DFT (PBE) predicts that ordered Ge0.5Si0.5O2 (Cmmm) has a calculated E_gap of 3.10 eV.

DFT-LDA predicts that YLiTe2 (R-3m) has a ΔEf of -1.37 eV/atom.